Simulation summary

With r2SCAN+rVV10, we obtain for PbCd14Te16 [P-42m] a computed band gap of 0.27 eV.

With HSE06, we obtain for Ca5Mg4V6O24 [C2] a computed band gap of 4.97 eV. Experiment gives Ca5Mg4V6O24 (Ia-3d) an optical gap of 2.59 eV (powder, undoped, UV-vis diffuse reflectance).

With HSE06, we obtain for BaSi [P212121] a computed band gap of 0.37 eV.

With r2SCAN+U, we obtain for Sr6Mn2Fe2O13 [P4/mmm] a computed band gap of 0.51 eV.

Calculations on CaCo4B [P6/mmm] with r2SCAN yield a computed band gap of 0.00 eV.

With HSE06, we obtain for RbHfAsS [Pmmn] a computed band gap of 0.00 eV.

With HSE06, we obtain for Na2W4O13 [P-1] a computed band gap of 3.26 eV. Measurements on Na2W4O13 (P-1) find a band gap of 3.1 eV.

Calculations on AuGe7V16O48 [P1] with r2SCAN+U yield a computed band gap of 0.89 eV.

With HSE06, we obtain for BiCo2SbS2 [P21] a computed band gap of 1.12 eV.

Calculations on SiBAsO6 [P1] with HSE06 yield a computed band gap of 6.23 eV.

Calculations on Mg2SeS [P4/mmm] with r2SCAN+rVV10 yield a computed band gap of 2.83 eV.

Calculations on orthorhombic Ca2Si with HSE06 yield a computed band gap of 0.71 eV. Experiment gives it a band gap of 0.9 eV (298 K, from conductivity slope or optical absorption edge, not stated which).

Calculations on Na2LiNbSi4O12 [P21] with HSE06 yield a computed band gap of 6.01 eV.

With HSE06, we obtain for Cd4PS2Cl [I-4] a computed band gap of 1.94 eV.

With r2SCAN, we obtain for VAl4 [C2/m] a computed band gap of 0.00 eV.

With evGW0, we obtain for SrLaAlTiO6 [F-43m] a computed band gap of 5.42 eV.

Calculations on CuZnSi3N5 [P21] with r2SCAN yield a computed band gap of 2.55 eV.

Calculations on Cr2HfO8 [P-3m1] with HSE06 yield a computed band gap of 3.41 eV.

Calculations on SnB4O7 [Cc] with HSE06 yield a computed band gap of 4.53 eV.

With HSE06, we obtain for Ba2AgBr3 [P21/m] a computed band gap of 1.22 eV.

With HSE06, we obtain for CaBi2O(BO3)2 [Pnma] a computed band gap of 4.38 eV.

With HSE06, we obtain for Y3TaO7 [C2221] a computed band gap of 5.17 eV.

Calculations on NiGe2 [Cmcm] with r2SCAN yield a computed band gap of 0.00 eV.

Calculations on Co3Ga [P63/mmc] with r2SCAN yield a computed band gap of 0.00 eV.

With r2SCANh, we obtain for Be15In2Ge15N32 [P1] a computed band gap of 4.35 eV.

Calculations on Sc2SeSCl2 [P2/c] with DD-RSH-CAM with spin-orbit coupling yield a computed band gap of 3.40 eV.

With PBE0, we obtain for thortveitite-type Y2Si2O7 a computed band gap of 7.37 eV.

Calculations on NaSn2F9 [P-3c1] with DD-r2SCANH with spin-orbit coupling yield a computed band gap of 10.19 eV.

With r2SCAN, we obtain for K2ZnZrSe3S [Pm] a computed band gap of 0.90 eV.

With DD-RSH-CAM with spin-orbit coupling, we obtain for NbKrF7 [P21/c] a computed band gap of 9.21 eV.

Calculations on YGa6Sb3Se6 [P63mc] with HSE06 yield a computed band gap of 1.61 eV.

Calculations on SnNb5S12 [Pmma] with r2SCAN+rVV10 yield a computed band gap of 0.00 eV.